Simulation summary

| Compound | Symmetry | Method | Effective electron mass at 12° to the [111] direction [m0] | Effective electron mass at 6° to the [11−1] direction [m0] | Effective electron mass at 28° to the [1−10] direction [m0] |
|---|---|---|---|---|---|
| Cr3(P2O7)2 | P-1 | r2SCAN+U | 3.1 | 9.6 | 28 |